First-principles data

Calculations on V_O defect in the interface region of a-La2O3 on a-HfO2 (3.5 Å from interface 2 in a-La2O3, coordinated by 4 La) with HISS (remark: one site in one model; a nearby site is lower; a lower state of another sort isn't counted; not converged with the cell's size; a lower structure may be missing; the same calculation in HSE06 missed its lab check) yield a thermodynamic transition level ε(+2/+1) relative to the valence band maximum of amorphous La2O3 of 4.15 eV.